1. tantalum carbide (100)/monolayer molybdenum ditelluride junction: r2SCAN+rVV10 with HSE06 band edges (remark: this method failed a lab check: a barrier's change between two contacts, against spectra) n-SBH 0.258 eV, p-SBH 1.118 eV
2. Al₀.₅Ga₀.₅As₀.₉₃₇₅Sb₀.₀₆₂₅–In₀.₃₇₅Ga₀.₆₂₅As₀.₆₈₇₅Sb₀.₃₁₂₅ heterointerface on a (001) InP substrate: HSE06 with spin–orbit coupling conduction band offset (In₀.₃₇₅Ga₀.₆₂₅As₀.₆₈₇₅Sb₀.₃₁₂₅ relative to Al₀.₅Ga₀.₅As₀.₉₃₇₅Sb₀.₀₆₂₅) -0.507 eV, valence band offset (Al₀.₅Ga₀.₅As₀.₉₃₇₅Sb₀.₀₆₂₅ relative to In₀.₃₇₅Ga₀.₆₂₅As₀.₆₈₇₅Sb₀.₃₁₂₅) -0.406 eV, calculated E_g(Al₀.₅Ga₀.₅As₀.₉₃₇₅Sb₀.₀₆₂₅) 1.348 eV, calculated E_g(In₀.₃₇₅Ga₀.₆₂₅As₀.₆₈₇₅Sb₀.₃₁₂₅) 0.435 eV
3. tetragonal Ba₃In₂O₆(001)/PbFCl-type barium hydride bromide (001) heterointerface: r2SCAN+rVV10 with HSE06 band edges valence band offset (Ba₃In₂O₆ relative to BaHBr) 1.24 eV, conduction band offset (Ba₃In₂O₆ relative to BaHBr) -0.73 eV
4. SiGe₃–La₀.₇Al₀.₃O₁.₅ interface: r2SCAN with hybrid band edges (remark: a learned potential made the glass; this method failed its lab check) conduction-edge offset (La₀.₇Al₀.₃O₁.₅ relative to SiGe₃) 2.613 eV, valence-edge offset (barrier for holes) 2.075 eV
5. largely disordered BeHf on amorphous ZrO2 with 4.5 O/nm² between them: r2SCAN meta-GGA (remark: a learned potential made the glass; this method failed its lab check) effective work function (EWF) 3.501 eV
6. zinc-blende zinc telluride (110)/hexagonal gallium(II) sulfide (0001) heterointerface: r2SCAN+rVV10 with HSE06 band edges valence band offset (ZnTe relative to GaS) 0.71 eV, conduction band offset (ZnTe relative to GaS) 0.47 eV
7. cubic LaPb₃(111)/trigonal BaMg₂As₂(0001) interface: r2SCAN+rVV10 (remark: this method failed a lab check: work of separation) work per unit area to separate the interface into two free surfaces 0.73 J/m^2
8. B2 PrMg(100)/tetragonal copper(I) sulfide (101) interface: r2SCAN+rVV10 (remark: this method failed a lab check: work of separation) work per unit area to separate the interface into two free surfaces 2.53 J/m^2